DFT results

## indium monophosphide (InP), Ag in an interstitial position (Ag_{i})
HSE06 results
r_min(Ag–P), charge state q = +1: 2.58 Å